PBEsol run on ZnS (zinc(II) sulfide) (No. 156), -1.5% biaxial strain in the (10-10) plane, other dimensions held finished: lowest zone-center optical phonon frequency (negative if imaginary) = 32.05 cm-1
LDA run on AuInTe2 (P1), +1.6% biaxial strain in the (001) plane finished: E_strain = 2.836 meV atom⁻¹, average of the two in-plane principal stresses (tension taken as positive) = 0.968 GPa
PBEsol run on AlSbO4 (Cmmm) finished: atomic volume = 10.3 Å^3/atom
WC run on V3Nb2HfN6 (No. 149) (remark: doubtful) finished: DOS within ~0.4 eV of E_F = 0.415 states/eV per atom, DOS spin polarization near E_F = -4.48 %, maximum spin magnetic moment on a single atom = 0.785 μB
r²SCAN run on ZnMg4O5 (No. 139), at 6 GPa finished: mean κ_lat (T = 300 K) = 29.52 W/m-K, lattice thermal conductivity perpendicular to the c axis at 300 K = 33.39 W/m-K, isotopically pure lattice thermal conductivity κ_pure at 300 K, averaged over x, y and z = 31.39 W/m-K
r²SCAN run on MnCaS2O8 (No. 12) finished: atomic volume = 12.9 Å^3/atom
PET-OMat-S (machine-learned potential) run on Al2MnY (No. 63) finished: lowest zone-center optical phonon frequency (negative if imaginary) = 88.29 cm-1
r²SCAN run on LiSbTe2 (No. 99) finished: atomic volume = 29.7 Å^3/atom